Q: What does rev-vdW-DF2 give for the band of the Si-O stretch of O bonded to Hf and Si (mixed with the Hf-O stretch of O bonded to Hf and Si; one mode per cell) at the reacting site before the step Hf-O-H* + Zr(NMe2)4 → Hf-O-Zr(NMe2)3* + HNMe2 (earlier: HfCl4 binds at O-H and loses Cl as HCl, then H2O replaces the grafted group's Cl with OH, releasing HCl (three times)) on α-cristobalite SiO2(101) with a single-silanol density of 4.9 nm⁻² (lateral cell size 1.6 nm²)?
A: The mean internuclear distance r of the bonds taking part in the stretch is 1.621 Å.